DFT results

Calculations on C$_{10}$H$_{12}$ClNO (space group P$\bar{1}$) with r2SCAN+rVV10 yield an energy above hull of 180 meV/atom, a cohesive energy of 4.76 eV/atom and a density of 1.43 g/cm³.

With DFT (r2SCAN), we obtain for LaCuSi2 (space group Cmcm) an electrons per atom (filled shells, Si 3p) of 2.9 and a band centre from the Fermi level (filled shells, Si 3p) of -3.40 eV.

Calculations on SnSb$_7$ (space group Pm) with r2SCAN+rVV10 yield a field gradient Vzz (Sn) of 5.06 ×10²¹ V/m² and a field gradient's asymmetry (Sn) of 0.08.

With DFT (r2SCAN), we obtain for Ni$_3$InSnSe$_2$ (space group R$\bar{3}$m) a nearest neighbours (Ni–Se) of 2.28 Å, a nearest neighbours (Ni–Sn) of 2.72 Å and a nearest neighbours (Ni–In) of 2.81 Å.

Calculations on BaCaPtO$_3$ (space group C2/m) with DFT (r2SCAN) yield a bulk modulus of 110 GPa.

With r2SCAN+rVV10, we obtain for Cs$_2$FeCrS$_4$ (space group Fddd) an elastic constant (C44) of 3.6 GPa, an elastic constant (C55) of 2.7 GPa and an elastic constant (C66) of 19.3 GPa.

With DFT (r2SCAN), we obtain for Sc$_3$Zr$_3$RhTe$_2$ (space group P$\bar{6}$2m) a plasma frequency of 2.90 eV, a rms Fermi velocity of 3.28 ×10⁵ m/s, a resistivity times mean free path of 19.7 ×10⁻¹⁶ Ω m², a lowest plasma frequency of 1.76 eV, a highest plasma frequency of 4.37 eV and a resistivity times mean free path along best axis of 8.84 ×10⁻¹⁶ Ω m².

With DFT (r2SCAN), we obtain for Gd$_2$CBr (space group P6$_3$/mmc) a mean Bader charge (Gd) of 1.53 e, a mean Bader charge (C) of -2.20 e and a mean Bader charge (Br) of -0.85 e.